Computed values

Calculations on gaseous Cu(CH3CH(CH3)NC(CH2)NCH(CH3)CH3) with ωB97M-V//ωB97X-D3(BJ) yield a ground-state spin multiplicity of 2.

Calculations on gaseous Rh(C2H4)(acac) (acac: acetylacetonate) with ωB97M-V//ωB97X-D3(BJ) yield a ground-state spin multiplicity of 1.

With ωB97M-V//ωB97X-D3(BJ), we obtain for gaseous ZrO⁻ (anion of: zirconium monoxide) a ground-state spin multiplicity of 2.

Calculations on gaseous ReCp(CO)3 with ωB97M-V//PBE0-D3(BJ) yield a ground-state spin multiplicity of 1.

With ωB97M-V//ωB97X-D3(BJ), we obtain for gaseous WCl3⁺ (cation of: tungsten trichloride) (remark: a ground state's spin is unsure) a ground-state spin multiplicity of 3.

Calculations on gaseous Ti(NH2)2 (name: diamidotitanium) with ωB97M-V//ωB97X-D3(BJ) yield a ground-state spin multiplicity of 3.

With ωB97M-V//ωB97X-D3(BJ), we obtain for gaseous Sn(tBu)⁺ (cation of: (tert-butyl)tin) a ground-state spin multiplicity of 1.

With ωB97M-V//ωB97X-D3(BJ), we obtain for gaseous CoBr3 (name: cobalt tribromide) a ground-state spin multiplicity of 5.

Calculations on gaseous Ir(O2CH)2⁺ (cation of: bis(formato)iridium) with ωB97M-V//ωB97X-D3(BJ) yield a ground-state spin multiplicity of 3.

With ωB97M-V//ωB97X-D3(BJ), we obtain for gaseous IrCp(CNMe) (name: (cyclopentadienyl)(methyl isocyanide)iridium) (remark: a ground state's spin is unsure) a ground-state spin multiplicity of 3.

With ωB97M-V//ωB97X-D3(BJ), we obtain for gaseous Ru(C4H6)(CO)⁺ (cation of: (butadiene)(carbonyl)ruthenium) a ground-state spin multiplicity of 2.

With ωB97M-V//ωB97X-D3(BJ), we obtain for gaseous OsOF4⁻ (anion of: tetrafluorooxoosmium) a ground-state spin multiplicity of 2.